{"compound": "Zn2PI", "space_group": "Cm", "method": "PBE", "average Zn-site bond length (3 nearest neighbors) [angstrom]": 2.514}
{"compound": "Se₂SnTe₂Zn₃", "space_group": "Pm", "method": "rev-vdW-DF2", "average Zn-site bond length (3 nearest neighbors) [angstrom]": 2.712}